Cr₄RuIr₃ (I4/mmm, #139) by DFT (r2SCAN) → largest sphere-integrated spin magnetic moment 2.63 μ_B, energy difference E_non-AM − EAM between the most stable non-altermagnetic and altermagnetic orders -39 meV per magnetic atom
La₂Mg₄NiAu (Amm2, #38) by DFT (r2SCAN) → mean Bader charge on lanthanum atoms 1.11 e, mean Bader charge on magnesium atoms 0.94 e, mean Bader charge on nickel atoms -3.02 e, mean Bader charge on gold atoms -2.99 e
LaYMg₆ (P6̄m2, #187) by DFT (r2SCAN) → 5d-projected local density of states at the Fermi level per eV per lanthanum atom 2.31, 4f-projected local density of states at the Fermi level per eV per lanthanum atom 0.079, 4d-projected local density of states at the Fermi level per eV per yttrium atom 2.00
Li₂CeS₃ (C2/c, #15) by DFT (r2SCAN) → bulk modulus B0 46 GPa